DFT results

Crystal; Space group; Case; Method; Result
wurtzite GaN; P63mc; O on N's site; DD-RSH-CAM; "shortest O–Ga bond length, q = +1 2.02 Å; displacement of O from the lattice site in charge state +1 0.01 Å"
zinc-blende GaAs; F-43m; O on As's site; HSE06; "shortest O–Ga bond length, q = +1 2.03 Å; displacement of O from the lattice site in charge state +1 0.47 Å; shortest O–Ga bond length, q = -1 1.93 Å; displacement of O from the lattice site in charge state -1 0.77 Å"